Within PBEsol on r²SCAN geometries, silicon impurity atoms dissolved in Ru2Al3 [I4/mmm, no. 139] (chemical potentials bounded by the elemental phases or spontaneous vacancy formation, competing compounds not considered) (remark: the same calculation in r2SCAN missed its lab check) is found to have an equilibrium activation energy Q for diffusion via Al vacancies in the Ru-rich limit, measured from its lowest-energy site of 3.17 eV and an equilibrium activation energy Q for diffusion via Al vacancies in the Al-rich limit, measured from its lowest-energy site of 4.29 eV.

Within DFT-r2SCAN, a Si-on-Hf antisite (SiHf) in HfSiO4 (hafnium silicate) [I41/amd, no. 141] (total magnetization (μB): 0 for q = 0, 1 for q = -1) (remark: such energies were too low in their lab check) is found to have a vertical absorption energy for exciting an electron from the defect at charge -1 to the conduction band of 3.78 eV and a vertical emission energy for recombination of a valence band hole with the defect in charge state -1 of 2.21 eV.

An ordered monolayer of the phosphonic acid C6H6F9O3P (R-PO(OH)2 → RPO3H* + ½ H2, R = 1H,1H,2H,2H-perfluorohexyl) on bare Cu(100) (2.25 molecules per nm², 1 per cell) was studied in r²SCAN+rVV10 on rev-vdW-DF2 geometries (remark: not checked against measurements), where its grafting energy per molecule from the vapour onto the ungrafted surface (favourable when negative) equals -2.28 eV and its work function of the unfunctionalized surface equals 4.65 eV.

Within r²SCAN+rVV10, InMe3 adsorbed on Pt(111), with a quarter layer of O in fcc hollows (2×2) (coverage 0.94 per nm², intact) (remark: not checked against measurements; at best metastable, as a reacted form is lower in r2SCAN+rVV10) is found to have an adsorption energy E_ads (negative = exothermic) of -1.14 eV.

Within ωB97M(2) with measured sublimation enthalpies and rev-vdW-DF2's formation energy of the solid, the reaction 5 MoCl4(g) + 29/3 SiH3CH3(g) → Mo5Si3(s) + 20/3 SiHCl3(g) + 67/6 H2(g) + 29/3 CH3(g) (remark: the same calculation in ωB97M-V missed its lab check) is found to have a reaction enthalpy at 298 K of -0.58 eV.

the reaction Al(hfac)* → Al* + hfac* on Al/Cu-terminated η2-CuAl(001) (axes b < c < a) (hfac: hexafluoroacetylacetonate) was studied in rev-vdW-DF2 (remark: the barrier may be too low, as DFT didn't follow the whole path), where its Al-O separation at the saddle point for the dissociating bond equals 3.64 angstrom, its absolute value of the transition-state imaginary frequency, frozen slab equals 41 cm-1, its net charge on the adsorbate at the saddle point (Bader partitioning) equals -1.68 e and its change in forward activation energy on including zero-point energy equals -0.04 eV.

Within DFT-r2SCAN, K on Zn's site in sphalerite (ZnS) is found to have a number of unpaired electrons (q = +1) of 0.0, a number of unpaired electrons (q = 0) of 1 and a number of unpaired electrons (q = -1) of 0.0.

Within r²SCAN ΔSCF on r²SCAN+rVV10 geometries, an O atom (bonded to H and O, and to Hf of the surface; donating an H bond to F; one of 2 alike) of intact adsorbed H2O2 on amorphous HfO2 with 6.7 F per nm² (coverage 0.84 per nm²) (remark: not checked against measurements; one small patch, and a learned potential made the glass; the surface is metastable, as it has a lower form; a bond of the surface opens; less sure, as electrons probably drifted into a level that the hole pulls down) is found to have a chemical shift ΔE_b of the O 1s photoelectron line, referred to O attached to H and a second O in gas-phase H2O2 of -0.15 eV and a ΔE_FS(O 1s) relative to O bonded to H and O in gas-phase H2O2 of -2.33 eV.

Within DFT-r2SCAN, an In atom (bonded to 5 O; 3.74 Å from the defect) at an O vacancy with one H 4.3 Å away (charge +1; as H on metal; the missing O was bonded to 3 Ga and 1 Zn; the metals nearest to the vacant site are Ga at 2.1 Å, Zn at 2.2 Å, Ga at 2.4 Å, Ga at 2.5 Å and Ga at 3.1 Å) in low-density amorphous structure of InGaZnO4 at 5.53 grams per cubic centimetre (remark: not checked against measurements; a learned potential made the glass; the structure isn't a minimum in HSE06; without the cell's charged background, about 0.2 eV higher per unit of positive charge; with the core hole its sign may differ) is found to have an initial-state In 1s binding energy relative to the average for indium in the defect-free film of 0.20 eV and an initial-state In 1s core-level shift (CLS) from the same atom's binding energy in the pristine structure of 0.20 eV.

an isolated slab with 6 metal-atom layers built from bulk P42/nmc Hf0.5Zr0.5O2 in the (001) orientation (orientation referred to a 3.6 Å × 3.6 Å × 5.2 Å cell, cation planes alternately Hf and Zr, 2 surface O replaced 1:1 with NH per 26 Å² on each face) was studied in r²SCAN on r²SCAN+rVV10 geometries (remark: not checked against measurements; the bare film is only metastable; it may have no barrier to the lower form; only metastable), where its ΔE per O → NH substitution vs. the bare slab (NH3 in, H2O out, negative if favorable) equals 1.177 eV.

Within detailed balance with unit sticking on rev-vdW-DF2, atomic Cl adsorbed on Al/Ru-terminated RuAl(110) (remark: this method missed its lab check on binding energies) is found to have a log₁₀ of the desorption rate coefficient in s⁻¹ at 200 °C of -24.6, a log₁₀ of the desorption rate coefficient in s⁻¹ at 300 °C of -17.8 and a log₁₀ of the desorption rate coefficient in s⁻¹ at 400 °C of -13.1.

An O atom (bonded to 3 Ga; 2.88 Å from the defect) at interstitial H (charge +1; as a hydroxyl; nearest metals Ga at 2.3 Å, Ga at 2.4 Å, Ga at 2.7 Å, Ga at 2.7 Å and Ga at 3.0 Å) in amorphous-phase Ga2O3 was studied in DFT-r2SCAN (remark: not checked against measurements; a learned potential made the glass; without the cell's charged background, about 0.2 eV higher per unit of positive charge; with the core hole its sign may differ), where its initial-state O 1s binding energy relative to the average for oxygen in the defect-free film equals 0.01 eV and its initial-state O 1s core-level shift (CLS) from the same atom's binding energy in the pristine structure equals 0.20 eV.

Within DFT-r2SCAN, migration of the B interstitial in Ti5Si3 (pentatitanium trisilicide) [P63/mcm, no. 193] (highest saddle point along the three-dimensional migration path, B adjacent to 2 Si and 4 Ti) (remark: rough, from a coarse k-mesh) is found to have an Ω_rel of 8.7 Å^3.

Within ωB97M-V//ωB97X-D3(BJ), gaseous Re(CH3)Cl4 (remark: the singlet is spin-contaminated, so the true gap may be twice this; strong spin-orbit coupling is left out) is found to have an energy of the singlet state with respect to the triplet state of 33.0 kJ/mol.

Within r²SCAN with HSE06 band edges, Bi substituting for Ga (BiGa) in luzonite-type Ga0.75Al0.25As (ordered phase of the alloy) is found to have a no-phonon line energy for electron trapping by the defect in charge state +1 of 0.88 eV, a relaxation energy E_rel (electron capture, initial charge +1) of 0.12 eV, an average vibrational quantum for electron capture by a centre of charge +1 of 29 meV, a lower limit of the Huang-Rhys parameter for electron capture at q = +1 of 4.2, a classical CC-diagram barrier to nonradiative electron trapping by a defect of charge +1 of 1.18 eV and a PL band width W(300 K) for electron capture by the +1 state of 0.20 eV.

Within r²SCAN ΔSCF on HSE06 geometries, a Si atom (bonded to 1 H at 1.69 Å and 4 Si at 2.34 to 2.54 Å; bonded to the added H; 8.0 Å into the Si from the other interface) at interstitial H (charge -1; 8.9 Å into the Si from the interface) in a stack of SiO2 on (001)-oriented Si (remark: atoms' shifts narrowly missed their lab check; one small model of the interface; the frozen core made Si's shifts 12% too large in test molecules) is found to have a Si 2p XPS chemical shift from the mean binding energy inside the defect-free silicon of -0.45 eV.

An O atom (bonded to 1 In and 2 Ga; 2.74 Å from the defect) at interstitial H (charge +1; as a hydroxyl; nearest metals Ga at 2.4 Å, In at 2.6 Å, Ga at 2.7 Å, Ga at 2.9 Å and Ga at 3.0 Å) in amorphous ternary oxide containing indium and gallium in a mole ratio of 1 to 5 was studied in HSE06 on r²SCAN geometries (remark: such values missed their lab check; a learned potential made the glass), where its ¹⁷O C_Q equals 5.43 MHz.

Within DD-PBE0 on HSE06 geometries, Co on Si's site in zinc-blende SiGe [F-43m] (an ordered alloy, charge -1, spin 1, about Cs symmetry, nucleus: Si with 4 Ge at 2.39 to 2.41 Å, 3.92 Å from the atom with the most spin, mean of 2 alike) is found to have a net unpaired spin inside the atomic Voronoi polyhedron of 0.021 electrons.

Co substituting for Sn (CoSn) in rutile tin dioxide (charge 0, spin 1/2, about D2h symmetry, nucleus: Sn with 6 O at 2.06 to 2.07 Å, 5.85 Å from the atom with the most spin, mean of 4 alike) was studied in PBEsol on HSE06 geometries (remark: the isotropic part lacks core polarization), where its isotropic ¹¹⁹Sn hyperfine coupling constant A_iso equals -0.31 MHz and its anisotropic part (A∥ − a)/2 of the ¹¹⁹Sn hyperfine interaction equals -0.11 MHz.

the CoAl(110)/w-AlN(0001)/CoAl(110) heterostructure under short-circuit boundary conditions (8 cation planes thick, CsCl-type CoAl strained to fit the film, abrupt single-domain model, polarized from bottom to top, with one N vacancy in the outermost layer at the bottom interface, one per 42 Å², neutral cell) was studied in LDA on r²SCAN+rVV10 geometries (remark: not checked against measurements), where its uncorrected energy cost of creating a vacancy, taking N2 at 0 K as the reference state equals 3.13 eV.

bulk GaP (F-43m) in which O substitutes for 6.25% of the P (N_O = 1.5×10²¹ cm⁻³) (neutral dopants in a periodic supercell, undoped r2SCAN lattice parameters, without SOC) was studied in LAK on r²SCAN geometries (remark: not checked against measurements; one dopant per cell can't show mixed charge states), where its host-band free-carrier count per dopant equals 0.00.

Within DFT (LDA), polar orthorhombic (Pca21) ZrO2 with Ce on 6.25% of the cation sites ((001) film at +2% biaxial strain, one quasi-random Zr30Ce2O64 cell, uniform polarization reversal through the tetragonal structure) (remark: not checked against measurements; the tetragonal structure is no minimum here, so the path may pass by others) is found to have a ΔE between final and initial polarization states, E_final − E_initial, with dopants kept on their original sites of 2.5 meV per formula unit and a spontaneous polarisation along c, taken as half the switched charge of 47.5 μC/cm2.

Within DFT-r2SCAN, an O atom (bonded to 2 In and 2 Zn; 3.07 Å from the defect) at an O vacancy holding one H (charge +1; as H on metal; the missing O was bonded to 3 In and 1 Zn; nearest metals Zn at 1.9 Å, In at 2.1 Å, In at 2.2 Å, In at 2.8 Å and Zn at 3.0 Å) in amorphous In-Ga-Zn oxide (In:Ga:Zn = 5:1:3) (remark: not checked against measurements; a learned potential made the glass; without the cell's charged background, about 0.2 eV higher per unit of positive charge; with the core hole its sign may differ) is found to have an initial-state O 1s binding energy relative to the average for oxygen in the defect-free film of 0.11 eV and an initial-state O 1s core-level shift (CLS) from the same atom's binding energy in the pristine structure of 0.03 eV.

NH2NH adsorbed on Rh(111) precovered with 1.9 (MeCp) per nm² (1.57 nm² cell) was studied in r²SCAN+rVV10//rev-vdW-DF2 (remark: the same calculation in rev-vdW-DF2 missed its lab check on clean surfaces; the slab's lower magnetic state isn't used; the clean surface's cell may differ in width), where its E_ads − E_ads(clean surface), positive if weaker equals 0.40 eV.